First-principles data

DFT (PBE) run on Hf2GeO6 [Immm] finished: formation energy from the elements = -2.6 eV/atom